Simulation summary

rutile GeO<sub>2</sub>, mercury on the germanium site, charge -1, spin 1/2, about D2h symmetry, nucleus: Hg with 6 O at 2.09 to 2.15 Å, part of the defect and with the most spin | HSE06 (remark: the isotropic part lacks core polarization) | principal ¹⁹⁹Hg hyperfine value (smallest in size) -1311 MHz | principal ¹⁹⁹Hg hyperfine value (middle in size) -1312 MHz | principal ¹⁹⁹Hg hyperfine value (largest in size) -1867 MHz